First-principles data

formula & space group & system & functional & remark & result \\
\hline
monoclinic HfO$_2$ & P2$_1$/c & magnesium dopant on a hafnium site (Mg$_{\mathrm{Hf}}$), spin magnetic moments of 2 and 1 μB in charge states +2 and +1, respectively & DFT-HSE06 & the same atoms are lower as another defect; from an extrapolated curve; such values missed their lab check & relaxation energy (charge +2, from the geometry of charge +1) 0.95 eV; Huang Rhys factor (charge +2, from the geometry of charge +1) 31 \\
β-Si$_3$N$_4$ & - & antimony dopant on a nitrogen site (Sb$_{\mathrm{N}}$), nitrogen site having 3 silicon neighbours, mean distance 1.74 Å, excess of spin-up over spin-down worth 1 μB at charge +1 and 0 μB at charge 0 & DD-r²SCAN & it has rearranged away from the named sites; one charge is never the lowest (negative U); such values missed their lab check & relaxation energy (charge +1, from the geometry of charge 0) 1.20 eV; Huang Rhys factor (charge +1, from the geometry of charge 0) 23; effective phonon energy (charge +1, along the +1/0 configuration coordinate) 46 meV; relaxation energy (charge 0, from the geometry of charge +1) 1.34 eV; Huang Rhys factor (charge 0, from the geometry of charge +1) 26; effective phonon energy (charge 0, along the +1/0 configuration coordinate) 46 meV \\
alpha-quartz SiO$_2$ & P3$_2$21 & yttrium dopant on a silicon site (Y$_{\mathrm{Si}}$), spin magnetic moments of 2 and 1 μB in charge states +1 and 0, respectively & HISS & it has rearranged away from the named sites; the same atoms are lower as another defect; such values missed their lab check & relaxation energy (charge +1, from the geometry of charge 0) 1.70 eV; Huang Rhys factor (charge +1, from the geometry of charge 0) 70; effective phonon energy (charge +1, along the +1/0 configuration coordinate) 20 meV; relaxation energy (charge 0, from the geometry of charge +1) 1.95 eV; Huang Rhys factor (charge 0, from the geometry of charge +1) 68; effective phonon energy (charge 0, along the +1/0 configuration coordinate) 25 meV \\